Simulation summary

1. cassiterite (tin dioxide), Zn<sub>Sn</sub>, charge +1, spin 3/2, about Cs symmetry, nucleus: Sn with 6 O at 2.06 to 2.09 Å, 4.24 Å from the atom with the most spin, mean of 2 alike: DFT-HSE06 (remark: a lower, rearranged state exists; the isotropic part lacks core polarization) smallest-magnitude principal value of the ¹¹⁹Sn hyperfine tensor 6.95 MHz, ¹¹⁹Sn HFC tensor principal value (second largest in magnitude) 8.15 MHz, A(¹¹⁹Sn) principal value (largest in magnitude) 8.18 MHz